Computed values

TiN(111) with a full O layer on the sites of the next N layer and one third of the O terminated by H, versus amorphous SiO$_{2}$ (4.1 OH/nm²), initial uptake of HfCl4 after the inhibitor trimethoxy(propyl)silane (100 Pa; a layer with a one-molecule gap in each cell wherever it stays), precursor pressure of 10 Pa / transition-state theory on optB88-vdW//r2SCAN+rVV10 (no better than guessing on published processes) (remark: r2SCAN+rVV10 missed its lab check on sticking probabilities; first steps on ideal surfaces, not a film's selectivity; one patch of a glass that a learned potential made; the slab has a lower form; this approach missed its lab check on selectivity) / lg of the uptake rate on surface-oxidised TiN relative to that on SiO$_{2}$, at 150 °C: 0.0 / lg of the uptake rate on surface-oxidised TiN relative to that on SiO$_{2}$, at 250 °C: 0.0 / lg of the uptake rate on surface-oxidised TiN relative to that on SiO$_{2}$, at 350 °C: 0.0